First-principles data

At the PBEsol on HSE06 geometries level, Si on C's site (charge +1; spin moment 1 μB; 6.9 Å into the 4H-SiC from the interface; nearest its centre are Si at 0.0 Å, Si at 2.2 Å and Si at 2.2 Å) in a stack of 4H-SiC(112̄0) with an overlayer of SiO₂ (remark: atoms' shifts narrowly missed their lab check; one small model of the interface) shows a defect-induced chemical shift of the carbon 1s binding energy (initial state, one atom, highest value among 4 environments at 3.1 Å from the defect centre) of 0.66 eV, a defect-induced initial-state ΔEB(Si 2p) for one atom at a distance of 3.2 Å from the defect center of 0.59 eV, a defect-induced initial-state C 1s core-level shift averaged over 2 atoms at 3.2 Å from the defect centre, 3rd highest of the 3 groups at that distance of 0.35 eV, an initial-state C 1s binding-energy shift caused by the defect, mean over 2 atoms 3.2 Å from the defect's centre, the 2nd highest in value of 3 sorts there of 0.41 eV and an initial-state C 1s binding-energy shift caused by the defect (mean over 2 atoms 3.2 Å from the defect's centre, the highest in value of 3 sorts there) of 0.62 eV.